Simulation summary

* alpha-BeO, Vac_O, charge -2, atom: Be with 3 O at 1.72 to 2.24 Å and 3 Be at 2.03 to 2.23 Å, 1.2 Å from the defect: r²SCAN (remark: leaves out electrons in basins with no nucleus) QTAIM atomic charge of Be in the ground state 1.59 e, shift in the QTAIM atomic charge of Be from its value in the defect-free crystal -0.13 e